Simulation summary

Calculations on Na2PtI6 in R-3 (+3% uniaxial strain along [11-20], other dimensions held) with HSEsol yield a calculated band gap of 1.64 eV.

Calculations on MgGaAlO4 in R3m, No. 160 (on the lattice of MgInAlO4) with GW (G0W0 from r²SCAN) yield a calculated band gap of 4.40 eV.

Calculations on SrAuAs in Cmcm, No. 63 with PBEsol yield a calculated band gap of 0.00 eV.

Calculations on MgV2Rh3 in P4/mmm (on the lattice of MgTi2Rh3) with optB88-vdW yield a calculated band gap of 0.00 eV.

With r²SCAN+rVV10, we obtain for Ge3S2Se in C2/c, No. 15 a calculated band gap of 0.00 eV.

With HSE06, we obtain for CuIn2 in P4/nmm, No. 129 a calculated band gap of 0.00 eV.

With MN15, we obtain for ZnBiBr in Cmcm, No. 63 a calculated band gap of 1.41 eV.

Calculations on SrNb2S6 in C2/m with HSE06 yield a calculated band gap of 1.73 eV.